First-principles data

| Crystal | Case | Theory | Remark | Result |
|---|---|---|---|---|
| Sb in place of Si at the interface of Sc3Si5(11-20) on Si(001) | 1.12×10¹⁴ per cm² | r2SCAN | an idealized interface; this method failed its lab check | segregation energy (from the interior of Si) -1.38 eV; segregation energy (from the interior of Sc3Si5) -0.48 eV; partition energy (inside Sc3Si5 less inside Si) -0.90 eV |
| H as an interstitial at the interface of Pt(110) on β-Ga2O3(100) | 1.89×10¹⁴ per cm² | r2SCAN | the contact is strongly strained; a lone dopant may differ; an idealized interface; this method failed its lab check on Si and Ge | segregation energy (from the interior of β-Ga2O3) -1.40 eV; segregation energy (from the interior of Pt) -0.96 eV; partition energy (inside Pt less inside β-Ga2O3) -0.44 eV |
| NiSi(010)/Si(001) interface with Te substituted for Si | 1.69 x 10^14 cm^-2 | HSE06 | a nearly equal site gives another shift; this method puts another site lower; a lone dopant may differ; an idealized interface; the same calculation in r2SCAN failed its lab check | segregation energy (from the interior of Si) -1.16 eV; segregation energy (from the interior of NiSi) -1.27 eV; partition energy (inside NiSi less inside Si) 0.11 eV; shift of the electron barrier (doped less clean) -0.31 eV |
| interstitially incorporated Cl at the boundary between C49-TiSi$_2$(021) and the Si(110) substrate | 1.19 x 10^14 cm^-2 | r2SCAN | another sort of site lies lower; the contact is strongly strained; an idealized interface; this method failed its lab check | segregation energy (from the interior of Si) -3.76 eV; segregation energy (from the interior of C49-TiSi2) -5.98 eV; partition energy (inside C49-TiSi2 less inside Si) 2.22 eV |